{"formula": "ordered Hf0.5Zr0.5O2", "sg": "No. 7", "case": "Mn on the Hf site, polar orthorhombic phase, Hf and Zr in alternate (001) planes, charge -2, spin 5/2, about C1 symmetry, nucleus: Mn with 6 O at 2.09 to 2.34 Å, part of the defect and with the most spin", "xc": "hybrid DFT (HSE06)", "remark": "not checked against measurements; the sign means little, as η is near 1", "CQ(⁵⁵Mn) [MHz]": -24.3, "η": 0.95}